First-principles data

PBEsol ΔSCF on r2SCAN+rVV10 geometries run on bare Ge(100), with buckled dimers (p(2×2)), surface Ge atom (bonded to 3 Ge, and to Ge of the adsorbate; 0.4 Å below the adsorbate-free surface's top heavy atom) beside reacted GeH4 (split into GeH3 (on Ge) and H (on Ge)), coverage 0.78 per nm² (remark: its lab check passed, but had no case like this; a 3p hole stands in for the 3d one; other products may be lower) finished: BE(Ge 3d5/2) relative to E_vac of the surface prior to adsorption (single-line experimental calibration) = 34.01 eV, Ge 3d5/2 BE shift from the substrate signal = 0.18 eV